* ZnSb$_2$ [P4$_1$2$_1$2], temperature: 600, bands: hse06, carriers: electrons, doping: 19: r2SCAN's bands fitted to HSE06's (with spin-orbit coupling) HSE06 band gap of the underlying bands, including spin–orbit coupling 1.20 eV
* Tc$_4$MoSi$_3$ [C2/m]: DFT (r2SCAN) mean atomic volume 13.5 A^3/atom
* InPd [P2$_1$3]: r2SCAN+rVV10 bulk elastic modulus 132 GPa
* Ga$_2$Ru$_4$MnGe$_6$ [I4$_1$22]: DFT (r2SCAN) bulk elastic modulus 154 GPa
* MgLi$_2$Ge$_2$Te$_2$Se$_2$ [R$\bar{3}$m]: r2SCAN+rVV10 E$_f$ -0.68 eV per atom
* In2Te3Se2 [C2/m]: G₀W₀@r2SCAN (with r2SCAN's spin-orbit coupling added) calculated smallest direct gap from G0W0 with spin-orbit coupling 1.87 eV, calculated offset of the smallest direct gap above the band gap in G0W0 with SOC 0.19 eV
* TiAg$_2$S$_3$ [P31m]: r2SCAN+rVV10 mean atomic volume 19.6 A^3/atom
* Co$_3$Ca$_2$SrN$_3$ [Cmmm]: DFT (r2SCAN) calculated density 4.51 g/cm³, energy relative to competing phases 29 meV per atom, energy of cohesion 4.48 eV per atom
* ZrScC$_2$ [R$\bar{3}$m], spin-orbit: if heavy: r2SCAN with the coupling to phonons Sommerfeld constant from r2SCAN with any spin-orbit coupling correction included 6.47 mJ/(mol K²)
* TlLu$_2$C [P6$_3$/mmc]: DFT (r2SCAN) calculated E$_{gap}$ 0.00 eV
* BaFe2O4 [P21/c]: r2SCAN+U bulk elastic modulus 79 GPa
* Ga$_2$ZnGeN$_4$ [I$\bar{4}$], temperature: 300, grain: 20: DFT (r2SCAN) highest principal lattice thermal conductivity (LTC) at 300 K from an r2SCAN phonon BTE calculation 87.58 W/m-K, isotropic average of the lattice thermal conductivity tensor at 300 K without isotopic disorder (phonon Boltzmann equation, r2SCAN meta-GGA) 97.50 W/m-K, four-phonon contribution to the total scattering rate of heat-carrying phonons at 300 K (BTE, r2SCAN) 3.3 %, Λ$_{50}$ at 300 K (phonon BTE, r2SCAN) 371.3 nm, aa component of the lattice thermal conductivity tensor at 300 K (BTE with r2SCAN force constants) 87.58 W/m-K, lattice thermal cond. κ$_{latt}$ ∥ b (T = 300 K, r2SCAN, Boltzmann eq.) 87.58 W/m-K
* Ca₂InLuSe₄ [Cmmm, No. 65]: DFT (r2SCAN) calculated density 5.29 g/cm³, energy relative to competing phases 51 meV per atom, energy of cohesion 4.48 eV per atom
* Sn$_5$Ti$_2$Hf$_9$O$_{32}$ [P2]: DFT (r2SCAN) net spin moment 0.00 μB per atom
* hexagonal niobium disilicide(10$\bar{1}$2) surface: DFT (PBEsol) specific surface energy 2.46 J m⁻²
* WTeSe(11$\bar{2}$0) surface [P6$_3$mc]: r2SCAN+rVV10 specific surface energy 1.08 J m⁻²
* Cd$_2$Ti [P6/mmm]: optB86b-vdW mean atomic volume 19.1 A^3/atom
* Zr2Nb5Pb [P4/mmm]: anisotropic Eliashberg theory in r2SCAN anisotropic Migdal–Eliashberg critical temperature T$_c$ calculated with r²SCAN 9.3 K
* hafnium carbodiimide (Hf(CN$_2$)$_2$) [Pbcn]: DFT (r2SCAN) rigidity modulus 20 GPa, modulus of elasticity in tension 54 GPa
* Al4SnSb2Te [I-4], temperature: 300: r2SCAN+rVV10 κ$_L$ along c at 300 K (r2SCAN-BTE) 24.04 W/m-K, increase in lattice thermal conductivity on isotopic purification at 300 K (dispersion-corrected r2SCAN) 5.2 %
* In2(PCl3)(PF6)2 [R3], gap: G0W0: derived from HSE06, and from the Bethe-Salpeter equation (on r2SCAN's bands, from G0W0's gap), with any spin-orbit correction E$_{opt}$ (lowest bright exciton, with any SOC correction) 5.50 eV
* VCu$_2$Te$_2$(100) surface [I$\bar{4}$2d]: r2SCAN+rVV10 (remark: may be polar) specific surface energy 0.59 J m⁻²
* MgSi$_4$C$_4$ [P$\bar{6}$m2]: DFT (r2SCAN) mean atomic volume 10.9 A^3/atom
* gadolinium pyrosilicate (Gd$_2$Si$_2$O$_7$) [C2/m], (111) face: DFT (r2SCAN) specific surface energy 1.29 J m⁻²
* rubidium beryllium phosphate (RbBePO$_4$) [Pna2$_1$], (100) face: DFT (r2SCAN) specific surface energy 0.55 J m⁻²
* Cu$_5$K$_3$Se$_5$ [Cmcm]: r2SCAN+rVV10 optical transmission window width above the lowest-energy plasmon 1.63 eV, width of the spectral range with hyperbolic behavior 1.23 eV, C* value in CIELAB colour space 21, CIELAB L* 30, red–green coordinate a* 17, b* -12
* Al$_3$Mg [R$\bar{3}$m]: DFT (r2SCAN) bulk elastic modulus 72 GPa
* Al$_2$GeO$_5$ [Cmcm], temperature: 300, carriers: holes, doping: 19: AMSET in r2SCAN with spin-orbit coupling hole mobility at 300 K (AMSET) 10 cm2/V·s, Seebeck coefficient calculated with AMSET at 300 K and a hole concentration of 10¹⁹ cm⁻³ 451 μV/K, peak thermoelectric power factor (PF) for holes calculated with AMSET at 300 K 21.3 μW/(cm K²)
* Pd$_2$Na$_4$O(110) surface [I4/mmm]: DFT (r2SCAN) work function φ 2.06 eV
* half-Heusler RuZrTe, temperature: 300: derived from AMSET without the carriers' screening of phonons (r2SCAN's bands fitted to HSE06's, with spin-orbit coupling), and from the phonons' Boltzmann equation (r2SCAN) maximum p-type thermoelectric figure of merit at 900 K (κ$_L$ scaled from 300 K) 0.92
* Ga$_2$Mo$_2$C [P6$_3$/mmc]: DFT (r2SCAN) mean atomic volume 14.4 A^3/atom
* BiBa$_2$TlAsF$_5$ [P3m1]: HSE06 with spin-orbit coupling uniaxial spin fraction at the CB edge (HSE06) 50 %, CB-edge spin splitting Δ$_c$ from HSE06 137 meV, HSE06+SOC band gap 0.56 eV, single-axis spin fraction at the valence band edge in HSE06 50 %, spin splitting at the top of the valence band with the HSE06 hybrid functional 8 meV, VBM k-linear spin-splitting strength (HSE06+SOC) 0.29 eV Å